Simulation summary

Q: What does HSE06 give for the Au(i) defect in 4H-silicon carbide (4H polytype, charge +2, spin 1/2, about Cs symmetry, nucleus: C with 4 Si at 1.86 to 1.89 Å, 2.85 Å from the atom with the most spin, mean of 2 alike)?
A: The principal ¹³C hyperfine value (smallest in size) is 5.86 MHz, the principal ¹³C hyperfine value (middle in size) is 6.11 MHz, the principal ¹³C hyperfine value (largest in size) is 20.9 MHz and the core-polarization part of the isotropic ¹³C hyperfine coupling is -5.44 MHz.

Q: What does r2SCAN+rVV10//rev-vdW-DF2 give for BH2 on Rh(111) with 2.5 Me-amd nm⁻² preadsorbed (1.57 nm² cell, Me-amd: N,N'-dimethylacetamidinate) (remark: the same calculation in rev-vdW-DF2 missed its lab check on clean surfaces; the slab's lower magnetic state isn't used; the clean surface's cell may differ in width)?
A: The change in adsorption energy from the clean surface (positive if weaker) is 0.02 eV.